Simulation summary

At the DFT (PBEsol) level, a VRu3Si2(110) slab [P4/mmm] (4.1 Å film) shows a magnetic moment per atom of 0.0 μB/atom.
At the DFT-LDA level, Rh2Sn3Pb [Fmm2] shows a mean density of states in a window of roughly ±0.4 eV centred on EF of 0.454 states/eV per atom.
According to r2SCAN meta-GGA, a neutral copper antisite on the ruthenium site (CuRu) in RuCuAl4 [P4/mmm] (24-atom cell) has a mean density of states in a window of roughly ±0.4 eV centred on EF of 0.408 states/eV per atom.
At the r2SCAN meta-GGA level, a neutral Ti vacancy in Zr2TiC3 [I4/mmm] (30-atom cell) shows an average outward movement of the atoms coordinating the defect site of 0.190 Å and a largest atomic shift in the host crystal of 0.194 Å.
According to DFT (PBEsol), I substituting for S in chalcopyrite CuInS2 [I-42d] (1 in 16) has a substitution energy of 1.4 eV.
At the OFR2 level, a neutral indium-site vacancy (VIn) in Zr3InN [Cmcm] (30-atom cell, from the pure elements) (remark: doubtful: it includes the strain energy of another functional's geometry) shows a formation energy of 3.0 eV.
According to HISS, ordered Mg0.5Cd0.5S [P-4m2] has a calculated smallest direct gap of 3.498 eV.
According to TPSS, a neutral gold antisite on the aluminum site (AuAl) in YAuAgAl [F-43m] (32-atom cell) has a mean density of states in a window of roughly ±0.4 eV centred on EF of 0.415 states/eV per atom.
According to HSE06 hybrid DFT, MgHgZn2S4 [R3m] has a calculated widest band gap in the vicinity of the Fermi level of 2.029 eV and a calculated HOMO-LUMO gap of 2.029 eV.
According to HSE06 hybrid DFT, Ba3ZrRu2O9 [P63/mmc] has a formation energy per atom of -2.3 eV atom⁻¹.
At the DFT (PBEsol) level, a ScSbTe3(010) slab [Pnma] (4.2 Å film) shows an electron affinity (EA) of 4.3 eV.
According to PET-OMat-S (machine-learned potential), WRu3Al2 [P4/mmm] has a bulk modulus B of 220 GPa.